Calculated properties

| Compound | System | Method | Remark | Result |
|---|---|---|---|---|
| an N dangling bond (backed by two Si) near the interface of Si3N4 on the polar faces of GaN | 2.5 Å into the amorphous Si3N4 from interface 2, the N face, (000-1), of GaN against Si3N4 | HISS | one site in one model; the same calculation in HSE06 missed its lab check | +1/0 trap level above the GaN valence band edge 2.23 eV; 0/-1 trap level above the GaN valence band edge 2.35 eV |
| interstitial H near the interface of SiO2 on the polar faces of GaN | 1.8 Å into the amorphous SiO2 from interface 1, the Ga face, (0001), of GaN against SiO2, bonded to 1 O at charge +1, bonded to 1 Si at charge -1 | HSE06 | one site in one model; one charge is only metastable; includes a wider rearrangement of the stack; the H stays a proton, with its electrons on the stack's own atoms; its depth differs with its charge; this method missed its lab check | +1/0 trap level above the GaN valence band edge 3.39 eV; E_C − E_t (+1/0, GaN) -0.18 eV; Fermi level above the amorphous SiO2 VBM at which charge states +1 and 0 have equal formation energy 4.44 eV; E_C − E_t (+1/0, a-SiO2) 3.03 eV |
| near-interface N vacancy in Al2SiO5/GaN(0001) | 6.2 Å into the GaN from interface 2, the N face, (000-1), of GaN against Al2SiO5, at a site bonded to 4 Ga | r²SCAN | one site in one model; one charge is only metastable; the same calculation in HSE06 missed its lab check | +3/+2 trap level above the GaN valence band edge -0.09 eV; +3/+1 trap level above the GaN valence band edge -0.13 eV; +2/+1 trap level above the GaN valence band edge -0.16 eV; 0/-1 trap level above the GaN valence band edge 2.49 eV |